Simulation summary

Within r²SCAN, tantalum mononitride (space group P-6m2, hexagonal) (WC-type phase, uniaxially strained normal to (0001), no Poisson relaxation) (remark: past the first instability in r2SCAN) is found to have a distance between the Ta-N neighbours that the load stretches most (at 15% tensile strain) of 2.372 Å, a distance between the Ta-N neighbours that the load stretches most (at 18% tensile strain) of 2.402 Å, a distance between the Ta-N neighbours that the load stretches most (at 21% tensile strain) of 2.433 Å, a distance between the Ta-N neighbours that the load stretches most (at 24% tensile strain) of 2.464 Å, a distance between the Ta-N neighbours that the load stretches most (at 27% tensile strain) of 2.496 Å and a distance between the Ta-N neighbours that the load stretches most (at 30% tensile strain) of 2.528 Å.